Relaxed structures from a DFT study of the aqueous oxidation of the Si-H bond of SiH-H on an edge of a ten-atom cage cut from silicon and capped with H, as on a (100) face (a cluster model of silicon) by H2O2 with NH3; 3 further explicit waters, its parts already together, multistep oxidation

They can include metastable forms and fragments. Learned potentials proposed many of the starting structures.

The reactants' complex (27 H, 1 N, 5 O and 10 Si atoms, singlet), relaxed in B3LYP-D4 in a continuum of water:
43
pbc="F F F"
Si -4.212 -1.54 0.461
Si -3.422 0.496 1.321
Si -1.866 1.419 -0.173
Si -0.074 -0.061 -0.483
Si -0.871 -2.1 -1.327
Si -2.424 -3.033 0.165
Si -1.38 -3.404 2.235
Si -0.572 -1.373 3.093
Si -2.365 0.114 3.382
Si 0.971 -0.454 1.582
H 2.116 -1.391 1.407
O 4.304 1.819 -2.045
O 3.8 1.284 -0.803
N 3.45 -1.258 -1.482
O 0.761 4.036 -1.991
O 2.076 2.201 -3.515
O 2.11 3.193 0.21
H -4.893 -1.305 -0.843
H -5.21 -2.13 1.397
H -4.564 1.439 1.509
H -2.522 1.695 -1.482
H -1.361 2.714 0.363
H 0.892 0.526 -1.45
H -1.514 -1.882 -2.653
H 0.269 -3.038 -1.522
H -2.935 -4.326 -0.378
H -0.253 -4.363 2.067
H -2.352 -4.005 3.19
H 0.097 -1.614 4.405
H -3.34 -0.456 4.354
H -1.867 1.403 3.939
H 1.506 0.823 2.132
H 3.475 1.97 -2.582
H 3.641 0.287 -1.032
H 4.309 -1.652 -1.871
H 2.727 -1.361 -2.199
H 3.177 -1.858 -0.701
H 1.156 3.749 -1.128
H -0.195 3.924 -1.889
H 1.565 1.377 -3.494
H 1.524 2.854 -3.012
H 2.664 2.44 -0.11
H 1.602 2.839 0.955

The products' complex (27 H, 1 N, 5 O and 10 Si atoms, singlet), relaxed in B3LYP-D4 in a continuum of water:
43
pbc="F F F"
Si -3.154 3.034 -1.091
Si -0.873 2.558 -1.379
Si 0.16 2.558 0.731
Si -0.786 0.887 2.079
Si -3.066 1.376 2.357
Si -4.141 1.397 0.271
Si -3.885 -0.705 -0.74
Si -1.604 -1.192 -1.011
Si -0.673 0.453 -2.401
Si -0.479 -1.223 1.065
H 1.445 -2.871 -0.067
O 1.088 -1.586 0.889
O 1.716 -3.613 -0.69
N 2.916 -0.256 -0.625
O 2.778 -1.191 2.875
O 4.924 -0.307 1.44
O 2.942 -2.256 -2.708
H -3.837 3.067 -2.415
H -3.317 4.377 -0.466
H -0.255 3.605 -2.246
H 1.622 2.318 0.569
H -0.001 3.903 1.353
H -0.119 0.923 3.417
H -3.707 0.355 3.234
H -3.237 2.701 3.02
H -5.591 1.701 0.451
H -4.535 -1.744 0.108
H -4.58 -0.711 -2.059
H -1.476 -2.518 -1.692
H -1.366 0.487 -3.721
H 0.762 0.155 -2.666
H -1.207 -2.214 1.925
H 2.132 -0.686 -0.052
H 0.891 -4.068 -0.916
H 3.77 -0.235 -0.034
H 2.672 0.696 -0.91
H 3.06 -0.848 -1.465
H 2.101 -1.346 2.145
H 2.398 -0.491 3.426
H 4.204 -0.643 2.034
H 5.575 -1.024 1.402
H 2.286 -2.009 -3.378
H 2.445 -2.812 -2.054

An intermediate (27 H, 1 N, 5 O and 10 Si atoms, singlet), relaxed in B3LYP-D4 in a continuum of water:
43
pbc="F F F"
Si 2.553 -2.729 2.997
Si 2.41 -2.922 0.661
Si 3.742 -1.274 -0.342
Si 2.873 0.829 0.241
Si 3.328 1.001 2.538
Si 1.974 -0.552 3.656
Si -0.234 -0.132 2.99
Si -0.533 -0.378 0.673
Si 0.19 -2.516 0.026
Si 0.556 1.321 -0.569
H 0.659 2.712 -0.038
O -1.188 1.7 -1.256
O -1.173 2.852 -2.152
N -3.638 2.028 -0.085
O -1.18 1.536 -4.573
O -2.32 -0.251 -2.773
O -4.796 -0.092 -1.562
H 3.942 -3.036 3.444
H 1.652 -3.721 3.652
H 2.81 -4.302 0.253
H 5.167 -1.491 0.054
H 3.686 -1.484 -1.82
H 3.817 1.811 -0.405
H 2.981 2.36 3.055
H 4.757 0.769 2.907
H 2.083 -0.436 5.142
H -0.625 1.248 3.401
H -1.162 -1.068 3.688
H -2.016 -0.389 0.47
H -0.706 -3.538 0.643
H 0.049 -2.657 -1.453
H 1.038 1.096 -1.966
H -2.648 1.96 -0.448
H -1.116 2.429 -3.048
H -4.025 2.957 -0.279
H -3.653 1.863 0.927
H -1.866 -1.096 -2.627
H -1.571 0.743 -4.142
H -0.294 1.259 -4.852
H -3.964 -0.232 -2.077
H -1.882 0.396 -2.156
H -4.205 1.296 -0.572
H -5.47 0.132 -2.222
